Simulation summary

Calculations on neutral interstitial Ge in Sn3Ge2Si3 [P3m1] (32-atom cell, chemical potentials of the pure elements) with vdW-DF3-opt1 (remark: doubtful: it includes the strain energy of another functional's geometry) yield a formation enthalpy of 2.50 eV.

Calculations on a neutral H interstitial defect in AgPbSeF [P4/nmm] (32-atom cell, chemical potentials of the pure elements) with SCAN+rVV10 (remark: doubtful: it includes the strain energy of another functional's geometry) yield a formation enthalpy of 1.74 eV.

With HSE06 hybrid DFT, we obtain for the neutral Ga vacancy (site 3 of 6) in InGa6Sb7 [P1] (28-atom cell, chemical potentials of the pure elements) (remark: doubtful: it includes the strain energy of another functional's geometry) a formation enthalpy of 2.90 eV.

Calculations on a neutral Y-on-Pt antisite in CaYPt2 [P4/mmm] (32-atom cell, from the pure elements) with DFT (PBEsol) (remark: doubtful) yield a formation enthalpy of 2.77 eV.

With r2SCAN meta-GGA, we obtain for a neutral Ta vacancy (next to 4 Mo and 4 Ta) in Ta3Mo5 [R3m] (32-atom cell, Ta-rich) a formation enthalpy of 3.51 eV.

With LAK, we obtain for neutral interstitial Mg in MgYSn2 [I-42m] (32-atom cell, chemical potentials of the pure elements) (remark: doubtful: it includes the strain energy of another functional's geometry) a formation enthalpy of 1.18 eV.

With SevenNet-l3i5 (machine-learned potential), we obtain for neutral Se on the Te site (site 1 of 3) in Cd6S2SeTe3 [P3m1] (36-atom cell, chemical potentials of the pure elements) a formation enthalpy of -0.39 eV.

With r2SCAN meta-GGA, we obtain for the neutral O vacancy (site 3 of 4) in Sr3Al2Hf3O12 [R3] (40-atom cell, chemical potentials of the pure elements) a formation enthalpy of 6.84 eV.